{"compound": "BeHg₃Te₃S", "space_group": "Pm", "method": "r2SCAN50", "theoretical band gap [eV]": 2.33}